Computed values

At the DFT-r2SCAN level, CaTa2O6 (Pmc21) shows a theoretical energy gap of 3.51 eV. In experiments on CaTa2O6 (phase not stated), the band gap is 4.0 eV.

At the DFT-r2SCAN level, Mg3Ga2P4 (R-3m) shows a net magnetization of 0.00 μ_B/atom.

According to DFT-PBEsol, V₅S₈ (C2/m) has a crystallographic density D_x of 4.21 g/cm^3, an energy relative to competing phases of 50 meV per atom and a N(E_F) of 0.51 per eV per atom. Measurements on V5S8 (C2/m) find a density of 3.9 g/cm³ (single crystal, F2/m setting, measured density).

According to r2SCAN+rVV10, K5Pa4Ir12Si12 (Cmmm) has an E_f of -0.77 eV per atom.

According to DFT-r2SCAN, KZr₂AsN₂ (P3̄m1) has a crystallographic density D_x of 5.22 g/cm^3, an energy relative to competing phases of 234 meV per atom, an E_coh of 5.38 eV per atom and a N(E_F) of 0.10 per eV per atom.

At the DFT-r2SCAN level, NbCuAg (P-6m2) shows an average volume per atom of 15.3 A^3/atom.

According to DFT (LDA), Pd3Te2 (R32) has a net magnetization of 0.00 μ_B/atom.

According to DFT-r2SCAN, NaHf₃N₄ (P6₃mc) has an E_f of -1.72 eV per atom.